First-principles data

Sn2Si4CGe5 [R3], neutral O interstitial, 24-atom cell | HSE06 hybrid DFT | density of states within about 0.4 eV of the Fermi energy 0.046 states/eV per atom
Ti2MoC2Si [P3m1, No. 156], neutral missing silicon atom (V_Si) (12-fold site), 48-atom cell | GAM | density of states within about 0.4 eV of the Fermi energy 0.443 states/eV per atom
ordered W0.25Mo0.75C [Pmn2_1, No. 31], neutral molybdenum antisite on the tungsten site (Mo_W), 32-atom cell | DFT (PBEsol) | density of states within about 0.4 eV of the Fermi energy 0.214 states/eV per atom
Ag5AuSn2 [Amm2, No. 38] | SG4 (remark: doubtful) | density of states within about 0.4 eV of the Fermi energy 0.311 states/eV per atom
Ti3CrC4 [R-3m, No. 166], neutral missing carbon atom (V_C) (next to 6 Ti), 32-atom cell | HSE06 hybrid DFT | density of states within about 0.4 eV of the Fermi energy 0.218 states/eV per atom | spin polarisation near the Fermi level 33.79 % | M_tot per cell 8.144 Bohr magnetons | maximum local spin moment 2.218 Bohr magnetons
ordered Cu2Hf0.5Zr0.5Te3 [Cm, No. 8] | r2SCAN meta-GGA | density of states within about 0.4 eV of the Fermi energy 0.087 states/eV per atom
A15 trichromium silicide | HSE06 hybrid DFT | density of states within about 0.4 eV of the Fermi energy 0.474 states/eV per atom
Co7Ni2Cu [P3m1], Pd substituting for Ni (site 2 of 2), 12.5% Pd | DFT (PBEsol) | density of states within about 0.4 eV of the Fermi energy 0.932 states/eV per atom | spin polarisation near the Fermi level -57.55 % | M_tot per cell 50.31 Bohr magnetons | maximum local spin moment 1.696 Bohr magnetons
2H-tantalum disulfide, phosphorus incorporated on the sulfur sublattice (P_S), 1 in 16 | HSE03 (remark: doubtful: the cells may differ in a second way, such as a distortion that only some of them made, so their differences needn't come from the stated change) | density of states within about 0.4 eV of the Fermi energy 0.523 states/eV per atom
RuCoNiAl [I-4m2, No. 119], neutral nickel antisite on the ruthenium site (Ni_Ru), 32-atom cell | HISS | density of states within about 0.4 eV of the Fermi energy 0.258 states/eV per atom | spin polarisation near the Fermi level -5.50 % | M_tot per cell 30.1 Bohr magnetons | maximum local spin moment 2.344 Bohr magnetons
MnGaAl [P4_2/mmc, No. 131], neutral interstitial hydrogen atom (H_i), 24-atom cell | TM | density of states within about 0.4 eV of the Fermi energy 0.468 states/eV per atom | spin polarisation near the Fermi level -6.54 % | M_tot per cell 12.24 Bohr magnetons | maximum local spin moment 2.063 Bohr magnetons
La2ZrScBiSb [Imm2, No. 44] | HSEsol | density of states within about 0.4 eV of the Fermi energy 0.987 states/eV per atom | energy relative to the composition-weighted average of La2Sc2BiSb and La2Zr2BiSb in their I4mm forms 30.01 meV per atom
V3RuTe6 [R-3, No. 148] | HSE06 hybrid DFT (remark: not the ground state) | density of states within about 0.4 eV of the Fermi energy 0.369 states/eV per atom | spin polarisation near the Fermi level 19.81 % | maximum local spin moment 2.546 Bohr magnetons
D03 Fe3Ga [Fm-3m], Si substituting for Fe (next to 8 Fe), 16.7% Si | TM | density of states within about 0.4 eV of the Fermi energy 0.742 states/eV per atom | spin polarisation near the Fermi level 28.09 % | M_tot per cell 2.499 Bohr magnetons | maximum local spin moment 2.295 Bohr magnetons
MoSi2-type Ti2Pd, tungsten incorporated on the titanium sublattice (W_Ti), 1 in 18 | r2SCAN meta-GGA | density of states within about 0.4 eV of the Fermi energy 0.749 states/eV per atom
LaAl3Ge2 [P6_3/mmc, No. 194], zinc incorporated on the aluminum sublattice (Zn_Al) (7-fold site), 1 in 18 | DFT (PBEsol) | density of states within about 0.4 eV of the Fermi energy 0.459 states/eV per atom
Mg3Y4Ir [P4/mmm, No. 123], neutral yttrium antisite on the iridium site (Y_Ir), 32-atom cell | rev-vdW-DF2 | density of states within about 0.4 eV of the Fermi energy 0.951 states/eV per atom
LaAu6 [C2/c] | DFT (PBEsol) | density of states within about 0.4 eV of the Fermi energy 0.385 states/eV per atom | polycrystalline shear modulus in the Voigt-Reuss-Hill approximation 24.39 GPa | VRH Young's modulus 68.98 GPa | Hill-averaged Poisson ratio 0.414 | v_L (polycrystal) 3.213 km s⁻¹ | speed of sound (shear waves, polycrystal) 1.229 km s⁻¹
Ca6LaTe8 [I4/mmm, No. 139] | TASK | density of states within about 0.4 eV of the Fermi energy 0.399 states/eV per atom
Mo2CrPtN [P4/mmm, No. 123], neutral missing platinum atom (V_Pt), 30-atom cell | r2SCAN+rVV10 (remark: doubtful) | density of states within about 0.4 eV of the Fermi energy 0.633 states/eV per atom | spin polarisation near the Fermi level -2.94 % | M_tot per cell 9.505 Bohr magnetons | maximum local spin moment 2.404 Bohr magnetons
RuNi2Al3 [P-3m1, No. 164], germanium incorporated on the aluminum sublattice (Ge_Al) (next to 6 Ni and 2 Ru), 1 in 18 | r2SCAN+rVV10 | density of states within about 0.4 eV of the Fermi energy 0.492 states/eV per atom
Mg3Y3PtCuZn [P3, No. 143], neutral interstitial magnesium (Mg_i), 27-atom cell | WC | density of states within about 0.4 eV of the Fermi energy 0.684 states/eV per atom
TiPd5Sb [P4/mmm], Pb substituting for Sb, 1 in 4 | OFR2 | density of states within about 0.4 eV of the Fermi energy 0.562 states/eV per atom
SnPtTe4 [P2/m] | SG4 | density of states within about 0.4 eV of the Fermi energy 0.398 states/eV per atom | energy relative to the composition-weighted average of PtTe2 and SnTe2 in their P-3m1 forms -2.725 meV per atom